{"formula": "TaNb2Os3Rh6", "sg": "C2/m", "xc": "DFT (PBEsol)", "bulk modulus B [GPa]": 309}
{"formula": "WGe5C6", "sg": "C222", "xc": "GFN1-xTB (tight binding)", "bulk modulus B [GPa]": 154}
{"formula": "KLiSe", "sg": "Pnma", "xc": "PET-OMAD-S (machine-learned potential)", "bulk modulus B [GPa]": 25}
{"formula": "Hf2ZrTaSi2", "sg": "Fmm2", "xc": "PET-OMAD-S (machine-learned potential)", "bulk modulus B [GPa]": 140}
{"formula": "BaAgGaGe2", "sg": "I-4m2", "xc": "PET-MAD-S 1.6 (machine-learned potential)", "bulk modulus B [GPa]": 55}
{"formula": "ThTeF2", "sg": "Pmmn", "xc": "DFT (PBEsol)", "bulk modulus B [GPa]": 100}
{"formula": "layered hexagonal MgMoN2", "case": "external pressure of 3 GPa", "xc": "DFT (PBEsol)", "bulk modulus B [GPa]": 276}
{"formula": "Ta3Ge2Si4", "sg": "C222", "xc": "SevenNet-l3i5 (machine-learned potential)", "bulk modulus B [GPa]": 158}
{"formula": "AgPtCu4", "sg": "F-43m", "xc": "EAM (force field)", "bulk modulus B [GPa]": 149}
{"formula": "Al3AsSb2", "sg": "P-4m2", "xc": "DFT (PBEsol)", "bulk modulus B [GPa]": 59}
{"formula": "Ta4Si2CN", "sg": "P-3m1", "xc": "DFT (PBEsol)", "bulk modulus B [GPa]": 241}
{"formula": "CoInSi", "sg": "P2_1/m", "xc": "DFT (r2SCAN)", "bulk modulus B [GPa]": 129}
{"formula": "Ir2Ga3", "sg": "P-3m1", "xc": "DFT (PBEsol)", "bulk modulus B [GPa]": 185}
{"formula": "Rb2KTeH", "sg": "P4/mmm", "xc": "DFT (PBEsol)", "bulk modulus B [GPa]": 15}
{"formula": "ordered Ba2AgAs0.5P0.5", "sg": "P2/m", "xc": "DFT (PBEsol)", "bulk modulus B [GPa]": 23}
{"formula": "Ca4N2BrI", "sg": "R-3m", "xc": "DFT (PBEsol)", "bulk modulus B [GPa]": 58}
{"formula": "CaPd3Ge", "sg": "P4mm", "xc": "PET-OMat-S (machine-learned potential)", "bulk modulus B [GPa]": 93}
{"formula": "SrAg2SiS4", "sg": "I222", "xc": "DFT (PBEsol)", "bulk modulus B [GPa]": 55}
{"formula": "NaTaN2", "sg": "I-42d", "xc": "PET-MAD-S 1.6 (machine-learned potential)", "bulk modulus B [GPa]": 62}
{"formula": "La3N2S", "sg": "P-3m1", "xc": "MACE-MPA-0 (machine-learned potential)", "bulk modulus B [GPa]": 97}
{"formula": "La2CoRhSi6", "sg": "Amm2", "xc": "MACE-MPA-0 (machine-learned potential)", "bulk modulus B [GPa]": 125}
{"formula": "MgZrZn2", "sg": "P4/mmm", "xc": "DFT (PBEsol)", "bulk modulus B [GPa]": 81}
{"formula": "Rb2AuI", "sg": "P4/mmm", "xc": "BEEF-vdW", "bulk modulus B [GPa]": 11}
{"formula": "AlB3P2As2", "sg": "P3m1", "xc": "HSEsol", "bulk modulus B [GPa]": 128}
{"formula": "YZn2", "sg": "Imma", "xc": "DFT (PBEsol)", "bulk modulus B [GPa]": 76}
{"formula": "ordered HgS0.25Te0.25Se0.5", "sg": "Cm", "xc": "DFT (PBEsol)", "bulk modulus B [GPa]": 47}
{"formula": "BaPdPbSi2", "sg": "I4mm", "xc": "hybrid DFT (HSE06)", "bulk modulus B [GPa]": 69}
{"formula": "In3B2NP4", "sg": "R3m", "xc": "PET-MAD-S 1.6 (machine-learned potential)", "bulk modulus B [GPa]": 95}
{"formula": "WMnNiAl", "sg": "F-43m", "xc": "MACE-MPA-0 (machine-learned potential)", "bulk modulus B [GPa]": 188}
{"formula": "RbCdInCl6", "sg": "P312", "xc": "DFT (PBEsol)", "bulk modulus B [GPa]": 16}
{"formula": "Ag2HgSiSSe3", "sg": "Cm", "xc": "BEEF-vdW", "bulk modulus B [GPa]": 32}
{"formula": "MgAgInSn", "sg": "P3m1", "xc": "DFT (PBEsol)", "bulk modulus B [GPa]": 51}